First-principles data

The reaction Zr(SCH3)3* + F* + CH3SH(g) → Zr(SCH3)4* + HF(g) at a top Zr atom (originally bonded to 6 F; already out on the surface, 6.4 Å from its lattice site) on fluorinated monoclinic ZrO2(-111), with 18.0 F per nm² (in a rebuilt form of the surface, 1.33 nm² cell) was studied in HSE06-D3(BJ)//r2SCAN+rVV10 (remark: not checked against measurements; a state may be metastable; includes a rearrangement of the surface; the surface has many rebuilt forms, and lower ones may exist; the surface is metastable, as it has a lower form), where its reaction energy of the ligand's uptake equals 0.59 eV.